We ran LAK on r2SCAN geometries on an O atom (bonded to 3 In; 3.49 Å from the defect) at interstitial H (charge -1; as H on metal; nearest metals Ga at 1.7 Å, Zn at 1.8 Å, Zn at 2.6 Å, In at 3.0 Å and Ga at 3.1 Å) in amorphous InGaZnO4 (cooled at 270 K/ps) (remark: such values missed their lab check; a learned potential made the glass; usually not the lowest form at this charge) and found that its quadrupole coupling C_Q of ¹⁷O is 4.10 MHz.
We ran HSE06 on r2SCAN geometries on an O atom (bonded to 1 In, 1 Ga and 1 Zn; 2.85 Å from the defect) at an O vacancy holding two H (charge +2; as one H on metal and a hydroxyl; the missing O was bonded to 1 In, 2 Ga and 1 Zn; nearest metals Ga at 1.7 Å, Ga at 2.2 Å, In at 2.4 Å, Zn at 2.5 Å and Zn at 3.6 Å) in amorphous In-Ga-Zn oxide (In:Ga:Zn = 1:2:1) (remark: such values missed their lab check; a learned potential made the glass) and found that its quadrupole coupling C_Q of ¹⁷O is 4.64 MHz.
When an O atom (bonded to 2 In and 2 Zn; 3.69 Å from the defect) at an O vacancy holding two H (charge +2; as one H on metal and a hydroxyl; the missing O was bonded to 3 In; nearest metals In at 1.9 Å, In at 2.1 Å, In at 2.3 Å, In at 3.1 Å and Ga at 3.3 Å) in amorphous In-Ga-Zn-O (In:Ga:Zn = 2:1:1) is calculated with LAK on r2SCAN geometries (remark: such values missed their lab check; a learned potential made the glass; the sign means little, as η is near 1), the quadrupole coupling C_Q of ¹⁷O is 1.23 MHz.
We ran r²SCAN on an O atom (bonded to 4 In; to 3 In without the defect; 2.57 Å from the defect) at interstitial H (charge -1; as H on metal; nearest metals In at 1.8 Å, Ga at 1.8 Å, In at 3.1 Å, Ga at 3.1 Å and In at 3.4 Å) in amorphous In-Ga-Zn-O (In:Ga:Zn = 3:1:1) (remark: such values missed their lab check; a learned potential made the glass; usually not the lowest form at this charge) and found that its quadrupole coupling C_Q of ¹⁷O is 4.15 MHz and its field-gradient asymmetry η is 0.72.
When an O atom (bonded to 1 In and 2 Zn; 3.12 Å from the defect) at interstitial H (charge +1; as a hydroxyl; nearest metals Zn at 2.5 Å, Zn at 2.5 Å, Zn at 2.5 Å, Zn at 2.6 Å and Zn at 2.7 Å) in non-crystalline In-Zn oxide of metal composition In:Zn = 1:5 is calculated with LAK on r2SCAN geometries (remark: such values missed their lab check; a learned potential made the glass), the quadrupole coupling C_Q of ¹⁷O is 4.68 MHz.
We ran r²SCAN on an O atom (bonded to 1 In and 2 Ga; 3.67 Å from the defect) at interstitial H (charge -1; as a hydroxyl; nearest metals Ga at 2.3 Å, Ga at 2.4 Å, Ga at 2.5 Å, In at 2.5 Å and In at 2.8 Å) in amorphous In-Ga-Zn-O (In:Ga:Zn = 2:3:1) (remark: such values missed their lab check; a learned potential made the glass; it may ionize in a larger cell; metals trap two of the electrons, and in HSE06 such forms are almost never as stable as charge +1) and found that its quadrupole coupling C_Q of ¹⁷O is 5.46 MHz and its field-gradient asymmetry η is 0.62.
When an O atom (bonded to 4 In; 3.29 Å from the defect) at an O vacancy holding two H (charge +2; as one H on metal and a hydroxyl; the missing O was bonded to 3 In; nearest metals In at 1.8 Å, In at 2.3 Å, In at 2.3 Å, In at 3.2 Å and In at 3.6 Å) in amorphous In-Ga-Zn-O (In:Ga:Zn = 10:1:1) is calculated with r²SCAN (remark: such values missed their lab check; a learned potential made the glass), the quadrupole coupling C_Q of ¹⁷O is 2.70 MHz and the field-gradient asymmetry η is 0.50.
We ran r²SCAN on an O atom (bonded to 2 In and 2 Ga at 2.00 to 2.21 Å) in non-crystalline In-Ga oxide of metal composition In:Ga = 1:1 (defect-free, quenched sample 2) (remark: such values missed their lab check; a learned potential made the glass; the sign means little, as η is near 1) and found that its quadrupole coupling C_Q of ¹⁷O is 2.45 MHz and its field-gradient asymmetry η is 0.98.
When an O atom (bonded to 2 Ga and 1 Zn; 3.80 Å from the defect) at an O vacancy (charge +2; the missing O was bonded to 1 Ga and 2 Zn; nearest metals Zn at 2.5 Å, Zn at 2.5 Å, Ga at 2.9 Å, Ga at 3.1 Å and Ga at 3.4 Å) in amorphous Ga-Zn oxide (Ga:Zn = 1:2) is calculated with HSE06 on r2SCAN geometries (remark: such values missed their lab check; a learned potential made the glass; includes a lasting rearrangement of the glass), the quadrupole coupling C_Q of ¹⁷O is 5.88 MHz.
We ran r²SCAN on an O atom (bonded to 1 In, 1 Ga and 2 Zn; 2.83 Å from the defect) at interstitial H (charge -1; as a hydroxyl; nearest metals Zn at 2.4 Å, Zn at 2.5 Å, Zn at 2.5 Å, Ga at 2.7 Å and In at 2.8 Å) in amorphous In-Ga-Zn-O (In:Ga:Zn = 5:1:6) (remark: such values missed their lab check; a learned potential made the glass; it may ionize in a larger cell; metals trap two of the electrons, and in HSE06 such forms are almost never as stable as charge +1; includes a lasting rearrangement of the glass) and found that its quadrupole coupling C_Q of ¹⁷O is -1.73 MHz and its field-gradient asymmetry η is 0.31.
When an O atom (bonded to 3 In and 1 Zn; 3.59 Å from the defect) at interstitial H (charge -1; as a hydroxyl; nearest metals Zn at 2.4 Å, Zn at 2.5 Å, In at 2.5 Å, In at 2.6 Å and In at 2.7 Å) in non-crystalline In-Zn oxide of metal composition In:Zn = 1:1 is calculated with HSE06 on r2SCAN geometries (remark: such values missed their lab check; a learned potential made the glass; it may ionize in a larger cell; metals trap two of the electrons, and in HSE06 such forms are almost never as stable as charge +1; includes a lasting rearrangement of the glass), the quadrupole coupling C_Q of ¹⁷O is 2.56 MHz.
We ran LAK on r2SCAN geometries on an O atom (bonded to 2 Ga and 1 Zn; 3.04 Å from the defect) at interstitial H (charge +1; as a hydroxyl; nearest metals Ga at 2.4 Å, Ga at 2.6 Å, Ga at 2.6 Å, Ga at 2.8 Å and Ga at 3.4 Å) in non-crystalline Ga-Zn oxide of metal composition Ga:Zn = 5:1 (remark: such values missed their lab check; a learned potential made the glass; includes a lasting rearrangement of the glass) and found that its quadrupole coupling C_Q of ¹⁷O is 4.43 MHz.
We ran HSE06 on r2SCAN geometries on an O atom (bonded to 2 In and 2 Ga; 3.42 Å from the defect) at an O vacancy (charge 0; the missing O was bonded to 1 In and 2 Ga; nearest metals Ga at 1.6 Å, Ga at 1.7 Å, In at 2.0 Å, Ga at 3.0 Å and Ga at 3.3 Å) in amorphous In-Ga-Zn-O (In:Ga:Zn = 1:4:1) (remark: such values missed their lab check; a learned potential made the glass; the sign means little, as η is near 1) and found that its quadrupole coupling C_Q of ¹⁷O is 2.40 MHz.
When an O atom (of a hydroxyl; neighbours Zn at 1.98 Å (which has 5 O), In at 2.15 Å (6 O); H at 0.982 Å; 0.98 Å from the defect) at interstitial H (charge -1; as a hydroxyl; nearest metals Zn at 2.4 Å, In at 2.7 Å, In at 2.8 Å, Ga at 2.8 Å and Ga at 3.0 Å) in amorphous In-Ga-Zn oxide (In:Ga:Zn = 1:3:2) is calculated with r²SCAN (remark: such values missed their lab check; a learned potential made the glass; it may ionize in a larger cell; metals trap two of the electrons, and in HSE06 such forms are almost never as stable as charge +1), the quadrupole coupling C_Q of ¹⁷O is 5.55 MHz and the field-gradient asymmetry η is 0.74.
We ran LAK on r2SCAN geometries on an O atom (bonded to 4 Zn at 1.94 to 1.97 Å) in amorphous In-Ga-Zn-O (In:Ga:Zn = 2:1:3) (defect-free, quenched sample 1) (remark: such values missed their lab check; a learned potential made the glass) and found that its quadrupole coupling C_Q of ¹⁷O is -1.62 MHz.
When an O atom (bonded to 3 In; to 4 In without the defect; 2.39 Å from the defect) at an O vacancy holding one H (charge +1; as H on metal; the missing O was bonded to 3 In and 1 Zn; nearest metals In at 1.9 Å, In at 2.5 Å, In at 2.5 Å, Zn at 2.6 Å and In at 3.3 Å) in amorphous In-Ga-Zn oxide (In:Ga:Zn = 5:1:3) is calculated with r²SCAN (remark: such values missed their lab check; a learned potential made the glass; includes a lasting rearrangement of the glass), the quadrupole coupling C_Q of ¹⁷O is 4.43 MHz and the field-gradient asymmetry η is 0.79.
When an O atom (bonded to 2 In and 1 Ga; 2.92 Å from the defect) at an O vacancy holding one H (charge +1; as H on metal; the missing O was bonded to 2 In, 1 Ga and 1 Zn; nearest metals Zn at 1.8 Å, In at 2.0 Å, In at 2.1 Å, Ga at 2.8 Å and Ga at 3.5 Å) in amorphous In-Ga-Zn-O (In:Ga:Zn = 3:1:2) is calculated with LAK on r2SCAN geometries (remark: such values missed their lab check; a learned potential made the glass), the quadrupole coupling C_Q of ¹⁷O is 4.28 MHz.
When an O atom (bonded to 1 In, 1 Ga and 2 Zn at 1.91 to 2.21 Å) in amorphous In-Ga-Zn-O (In:Ga:Zn = 4:2:3) (defect-free, quenched sample 2) is calculated with HSE06 on r2SCAN geometries (remark: such values missed their lab check; a learned potential made the glass), the quadrupole coupling C_Q of ¹⁷O is 2.71 MHz.
When an O atom (bonded to 4 In at 2.13 to 2.31 Å) in non-crystalline In-Ga oxide of metal composition In:Ga = 2:1 (defect-free, quenched sample 1) is calculated with LAK on r2SCAN geometries (remark: such values missed their lab check; a learned potential made the glass), the quadrupole coupling C_Q of ¹⁷O is -2.62 MHz.
We ran HSE06 on r2SCAN geometries on an O atom (bonded to 4 In; 3.14 Å from the defect) at an O vacancy (charge 0; the missing O was bonded to 3 In; nearest metals In at 1.9 Å, In at 2.4 Å, In at 3.1 Å, In at 3.7 Å and In at 3.8 Å) in In2O3 (amorphous) (remark: such values missed their lab check; a learned potential made the glass; the structure isn't a minimum in HSE06; it may ionize in a larger cell; includes a lasting rearrangement of the glass) and found that its quadrupole coupling C_Q of ¹⁷O is 2.02 MHz.
We ran HSE06 on r2SCAN geometries on an O atom (bonded to 2 In, 1 Ga and 1 Zn; 3.93 Å from the defect) at an O vacancy holding two H (charge 0; as two H on metals; the missing O was bonded to 3 In and 1 Zn; nearest metals In at 2.1 Å, In at 2.1 Å, In at 2.1 Å, In at 3.3 Å and In at 3.8 Å) in amorphous In-Ga-Zn oxide (In:Ga:Zn = 4:1:1) (remark: such values missed their lab check; a learned potential made the glass; includes a lasting rearrangement of the glass) and found that its quadrupole coupling C_Q of ¹⁷O is 2.42 MHz.
When an O atom (bonded to 3 Ga at 1.88 to 1.96 Å) in Ga2O3 (amorphous) (defect-free, quenched sample 2) is calculated with r2SCAN with semicore states (remark: such values missed their lab check; a learned potential made the glass), the quadrupole coupling C_Q of ¹⁷O is 5.60 MHz.
When an O atom (bonded to 1 In, 1 Ga and 2 Zn at 2.01 to 2.26 Å) in amorphous In-Ga-Zn-O (In:Ga:Zn = 1:3:6) (defect-free, quenched sample 2) is calculated with r2SCAN with semicore states (remark: such values missed their lab check; a learned potential made the glass), the quadrupole coupling C_Q of ¹⁷O is 2.42 MHz.